DFT results

With r2SCAN, we obtain for WCo₂Rh [Ama2, orthorhombic] a calculated band gap E_g of 0.00 eV. Calculations on BaYbCdP2 [Cmc21] with HSE06 yield a calculated minimum direct band gap of 0.96 eV, a calculated E_g (with SOC) of 0.43 eV and a calculated minimum vertical band gap in the presence of SOC of 0.52 eV. Calculations on MgVO(PO4) [P-1] with r²SCAN+U yield a stiffness coefficient c11 of 253 GPa, a stiffness coefficient c12 of 89.9 GPa, a stiffness coefficient c13 of 73.2 GPa, a stiffness coefficient c22 of 200 GPa, a stiffness coefficient c23 of 80.5 GPa and a stiffness coefficient c33 of 174 GPa. Calculations on Pd₃ScS₄ [Pm-3n, cubic] with r2SCAN yield an average Bader charge of Pd of 0.31 e, an average Bader charge of Sc of 1.89 e and an average Bader charge of S of -0.71 e.